Computed values

LiCaTiH6 [F-43m] was studied in PET-OMat-S (machine-learned potential), where its mean atomic volume equals 11.6 Å³ per atom.